DFT results

Task: estimate the r2SCAN meta-GGA result for CoSn2 on Si(111).
Answer: interface energy 0.57 J/m²

Task: estimate the r2SCAN meta-GGA result for the InAlAs2(001)–Ni2Ga3 interface.
Answer: interface energy 1.30 J/m²

Task: estimate the r2SCAN with HSE06 band edges result for the c-BN(001)–Fe interface (remark: this method failed its lab check).
Answer: electron barrier 4.14 eV and hole barrier 1.64 eV

Q: What does HSE06 hybrid DFT give for type-B NiSi2(111)/Si(111) contact with Ti dopant on the interfacial Ni site (impurity sheet density 1.95×10¹⁴ cm⁻²) (remark: another sort of site lies lower; an idealized interface; the same calculation in r2SCAN failed its lab check)?
A: The energy relative to the main interface site (in place of Ni, in the second atomic layer of NiSi2) is 0.00 eV, the energy relative to the main interface site (in place of Si, in the third atomic layer of NiSi2) is -1.35 eV and the energy relative to the main interface site (in place of Ni, in the interior of NiSi2) is -0.14 eV.

Q: What does a dielectric-dependent hybrid + SOC give for the Y0.5Bi0.5Al0.25In0.75O3–KNbO3 heterointerface, strained to KNbO3 (001)?
A: The hole barrier from the first layer into the second is 0.672 eV, the calculated first layer's gap is 4.057 eV and the calculated second layer's gap is 2.889 eV.

Task: estimate the r2SCAN with HSE06 band edges result for crystalline RuTi on top of amorphous ZrO2, with 7 interfacial O atoms per nm² (remark: a learned potential made the glass; doubtful).
Answer: hole barrier 3.968 eV

Q: What does r2SCAN+rVV10 give for the cubic HfRu(110)/cubic KZnF3(110) interface?
A: The shortest distance across is 1.99 Å and the interface dipole is -1.15 eV.

Q: What does r2SCAN meta-GGA give for largely disordered LuV on amorphous ZrO2 with 4.5 O/nm² between them (remark: a learned potential made the glass; this method failed its lab check)?
A: The effective work function is 3.392 eV.